Crystal; Space group; Case; Theory; Remark; Result
MgCd3Zn4O8; Pm; +2.25% uniaxial strain along [001], other dimensions held; DFT (PBEsol); doubtful: the gap is so narrow that the bands may be inverted; harmonic mean of the directional hole effective masses 0.251 mₑ
In₂Ga₃P₅; I4̄m2, #119; -; DFT (PBEsol); -; harmonic mean of the directional hole effective masses 0.163 mₑ
Ba2AlSbO6; P4/mmm; -; r2SCAN+D3(BJ)-ATM; doubtful; harmonic mean of the directional hole effective masses 1.436 mₑ
beta-Y2Si2O7; C2/m; -; DFT-LDA; -; harmonic mean of the directional hole effective masses 2.507 mₑ
RbLi2Sb; Fm-3m; -; DFT (PBEsol); -; "harmonic mean of the directional hole effective masses 0.215 mₑ; Hill shear modulus 12.85 GPa; Young's modulus (Voigt–Reuss–Hill average) 33.09 GPa; single-crystal elastic constant C11 59.80 GPa; single-crystal elastic constant C12 9.09 GPa"
Tl₂Al₂SSe₃; P3m1, #156; -1.6% [11̄00] uniaxial strain; PBE+D3(BJ); doubtful; harmonic mean of the directional hole effective masses 0.407 mₑ
InBN2; R3m; -; DFT (PBE); -; harmonic mean of the directional hole effective masses 0.346 mₑ
PbHgSe₂; -; sheet, biaxial in-plane strain ε = +1.5%; PBEsol+D3; -; "harmonic mean of the directional hole effective masses 0.139 mₑ; strain energy Es 3.182 meV per atom; average in-plane stress σ2D (+ tensile, − compressive) 0.840 N/m"